Computed values

formula	space group	functional	Fröhlich scattering fraction for holes in the impurity-free crystal at 900 K [%]	thermoelectric power factor (PF) anisotropy ratio, best/worst axis, with hole doping optimized for the best axis (AMSET, T = 900 K)	p-type PF_max (AMSET, best axis, 900 K) [μW/(cm K²)]	AMSET-predicted p-type electrical conductivity at a carrier density of 10¹⁹ cm⁻³ and T = 900 K [S/cm]	AMSET-calculated mobility at 900 K for a hole concentration of 10¹⁹ cm⁻³ [cm² V⁻¹ s⁻¹]
MgTeO4	P2/c	AMSET without the carriers' screening of phonons (r²SCAN's bands fitted to HSE06's, with spin-orbit coupling)	96	5.0	4.3	0.00	0.0